Calculated properties

Ba₂SO (P4̄m2) by DD-r2SCANH => calculated band-gap energy 4.15 eV
Tl₂Cu₂SnSe₄ (Fmm2), (110) surface, t_film = 4.0 Å by HISS => calculated band-gap energy 2.00 eV
Cd₃S₂Se (Cc) by TM => calculated band-gap energy 1.10 eV
VMnAl₂, (110)-oriented film, film thickness ~12 Å by PBEsol+DMFT => calculated band-gap energy 0.00 eV
strontium peroxide (Immm), (010) surface, t_film = 10.9 Å by r2SCAN+rVV10 => calculated band-gap energy 1.81 eV
K₃CdH₅ (I4/mcm) by HSE06@PBE => calculated band-gap energy 4.58 eV
Y₂Se₂Te (Immm) by GW (G0W0@PBEsol) => calculated band-gap energy 2.26 eV
Cs₂PdH₂ (Pnnm) by hybrid DFT (HSE06) => calculated band-gap energy 2.54 eV
Pd₅SnTe₂ (I4/mmm), free-standing 2D crystal, N = 2 layers by optB88-vdW => calculated band-gap energy 0.00 eV
CaNiSi₂, (112̄0)-oriented film, ~8 Å thick, indexed on the ordered crystal's axes, outermost Ca replaced by Ba by hybrid DFT (HSE06) => calculated band-gap energy 0.00 eV
ScNiSn (Pnma), (100) surface, 9.9 Å film by DFT (LDA) => calculated band-gap energy 0.00 eV
Al₂AsBi (I4̄2d) by hybrid DFT (HSE06) => calculated band-gap energy 1.35 eV
Nb₃B₄ (Immm), (010) surface, t_film = 6.6 Å by DFT (PBEsol) => calculated band-gap energy 0.00 eV; vs measured: bulk Nb3B4 (Immm): band gap 0 eV (metallic, no gap)
Ag₃CuAl₃ (I4mm), (110) surface, t_film = 6.3 Å by vdW-DF-cx => calculated band-gap energy 0.00 eV
TaIrSi (Pnma), (001) surface, t_film = 10.9 Å by HSE12s => calculated band-gap energy 0.00 eV
Ti₂RuNiSb₂ (I4̄2d), (110) surface, t_film = 10.6 Å by HISS => calculated band-gap energy 0.82 eV